PBEsol+U+V gives K₄Mg₂TiIrO₆F₆ [I4/mmm] (element: Ir) an average U value from linear response theory of 4.99 eV, a metal–ligand Hubbard ⟨V⟩ (LR) of 1.39 eV and a d-state share of the valence band edge calculated with PBEsol+U+V of 18 %.
PBEsol+U+V gives Fe₁₃Zr₂O₂₀ [I-4] (element: Fe) an average U value from linear response theory of 6.81 eV, a metal–ligand Hubbard ⟨V⟩ (LR) of 0.99 eV and a d-state share of the valence band edge calculated with PBEsol+U+V of 24 %.
PBEsol+U+V predicts that MnCrRuO₆ [P4₂nm] (element: Ru) has an average U value from linear response theory of 5.56 eV, a metal–ligand Hubbard ⟨V⟩ (LR) of 1.44 eV and a d-state share of the valence band edge calculated with PBEsol+U+V of 13 %.
PBEsol+U+V gives WO₂ [Pbcn] (element: W) an average U value from linear response theory of 4.12 eV, a metal–ligand Hubbard ⟨V⟩ (LR) of 1.04 eV and a d-state share of the valence band edge calculated with PBEsol+U+V of 60 %.